DFT results

DFT (r2SCAN) gives an O atom (bonded to 2 Ga and 2 Zn; 2.61 Å from the defect) at an O vacancy (charge 0; the missing O was bonded to 1 In, 2 Ga and 1 Zn; nearest metals In at 1.2 Å, Ga at 1.7 Å, Ga at 2.3 Å, Zn at 2.6 Å and In at 3.6 Å) in a-InGaZnO4 obtained at a quenching rate of 270 K ps⁻¹ (remark: not checked against measurements; a learned potential made the glass; with the core hole its sign may differ) an initial-state oxygen 1s core-electron binding energy minus its mean value in the film without defects of -0.20 eV and an initial-state O 1s core-level shift (CLS) from the same atom's binding energy in the pristine structure of 0.14 eV.